DFT results

Within GGA-PBE, a neutral Fe-on-Pd antisite in FePd (R-3m) (32-atom cell) is found to have a N(E) within ~0.4 eV of EF of 0.976 states/eV per atom, a degree of spin polarisation around EF of -65.32 %, a total spin magnetic moment of the cell of 53.08 μ_B and a maximum spin magnetic moment on a single atom of 2.937 μ_B.
Within LDA, ScGaO3 (R3c) is found to have a formation enthalpy of -2.99 eV/atom.